formula & symmetry & theory & result \\
\hline
orthorhombic La$_3$Sr$_3$Ge$_4$ & #38 & r²SCAN & N(E$_F$) 0.21 per eV per atom \\
monoclinic MnCr$_2$V$_8$ & #12 & r²SCAN & E$_{form}$ 0.0 eV atom⁻¹ \\
Cs3Y2I9 & P63/mmc & r²SCAN & r2SCAN gap without SOC 2.91 eV \\
monoclinic CuRhSr & #12 & r²SCAN & N_4d(E$_F$) of Sr in states/(eV·Sr atom) 0.17; N_4d(E$_F$) of Rh in states/(eV·Rh atom) 0.95; N_3d(E$_F$) of Cu in states/(eV·Cu atom) 0.25 \\
monoclinic TeSe$_2$ & #5 & r²SCAN+rVV10 & shear modulus 13.4 GPa; E-modulus 33.4 GPa; Poisson's coefficient ν 0.25; D$_{calc}$ 5.49 g cm⁻³; B 17.4 GPa; elastic anisotropy (universal index) 5.9 \\
cubic NbNpRb$_2$O$_6$ & #225 & r²SCAN & computed minimum direct band gap 0.76 eV; computed band gap including spin-orbit coupling 0.55 eV \\
monoclinic SnAg$_2$SrSe$_2$S$_2$ & #5 & r²SCAN+rVV10 & C$_{44}$ 16.4 GPa; C$_{55}$ 19.9 GPa; C$_{66}$ 14.6 GPa; C$_{15}$ -10.9 GPa; C$_{25}$ -4.3 GPa; C$_{35}$ -11.8 GPa \\
SrLa2Pt2 & P4/mbm & r²SCAN & strontium electric field gradient (V$_{zz}$) 5.17 ×10²¹ V/m²; Sr quadrupolar asymmetry parameter η$_Q$ 0.00; magnitude of e²qQ/h at the Sr site 38.1 MHz; highest zero-field quadrupole resonance frequency of the Sr nuclei 6.35 MHz; lanthanum electric field gradient (V$_{zz}$) 8.87 ×10²¹ V/m²; La quadrupolar asymmetry parameter η$_Q$ 0.31 \\